Calculated properties

With DFT-r2SCAN, we obtain for a (111) slab of Co₇Pt in #225 a non-dissociative N₂ adsorption energy with the r2SCAN functional of -0.48 eV. Calculations on orthorhombic Sr₂Ge in #62 with r2SCAN+rVV10 yield a mass per unit volume of 4.14 g/cm3, a decomposition energy ΔEd (compound minus competing phases) of -62 meV atom⁻¹ and a cohesion energy of 3.31 eV per atom. With DFT-HSE06, we obtain for Sr₂LaGaO₅ in #69 an E_f of -2.79 eV per atom. With DFT-r2SCAN, we obtain for BiZrO4 in P-1 an energy of the self-trapped electron level below the conduction band edge of 1.33 eV, an electron self-trapping energy of 0.50 eV and an electron self-trapping energy at a metal or metalloid site of 0.50 eV.